Calculated properties

r2SCAN+rVV10 predicts that InMe3 adsorbed on bare Pd(111) (coverage 0.95 per nm², reacted: split into InCH3 (on Pd) and 2 × CH3 (on Pd), 2 In-C bonds opened) has a net Bader charge of the original adsorbate species of 0.48 e and a Δφ upon adsorption of -0.85 eV.
r2SCAN+rVV10 gives SiH₄ on the clean TiN(111) surface, Ti-terminated (coverage 1.08 per nm², reacted: split into SiH2 (on Ti) and 2 × H (on Ti), 2 Si-H bonds opened) (remark: the slab's magnetism is unchecked; the slab's magnetism is probably much exaggerated) a net Bader charge of the original adsorbate species of -2.45 e, a Δφ upon adsorption of -0.08 eV and an absolute value of the Hirshfeld magnetic moment on the adsorbate of 0.01 Bohr magnetons.
r2SCAN+rVV10 predicts that O₃ on clean Ti(0001) (coverage 0.84 per nm², reacted: split into 3 × O (on Ti), 2 O-O bonds opened) (remark: the slab's magnetism is unchecked; the slab's magnetism is probably much exaggerated; some Bader basins are ill defined) has a net Bader charge of the original adsorbate species of -3.81 e.
r2SCAN+rVV10 predicts that SiBr₄ on clean W(110) (coverage 0.88 per nm², reacted: split into SiBr (on W) and 3 × Br (on W), 3 Br-Si bonds opened) has a net Bader charge of the original adsorbate species of -1.94 e and a Δφ upon adsorption of -0.33 eV.